Simulation summary

Crystal, Theory, Remark, "d(Si_ads–Ti_surf), shortest [Å]", "d(H_ads–Ti_surf), shortest [Å]", "d(Cl_ads–Ti_surf), shortest [Å]", Largest Si-H bond length inside the adsorbate [Å], d(Si–Cl) in the adsorbate [Å]
SiH3Cl on a C54 TiSi2(131) surface terminated by both Si and Ti atoms (indexed with a < b < c), rev-vdW-DF2, "some starts fell apart, so it may be short-lived", 2.56, 1.85, 2.33, 1.68, 2.51